DFT results

We ran r²SCAN+rVV10 on C4H10CdCl4F6N2 in C2/c, monoclinic and found that its stiffness coefficient c44 is 9.5 GPa, its stiffness coefficient c55 is 10.1 GPa, its stiffness coefficient c66 is 6.1 GPa, its stiffness coefficient c15 is 3.8 GPa, its stiffness coefficient c25 is 1.3 GPa and its stiffness coefficient c35 is 1.8 GPa.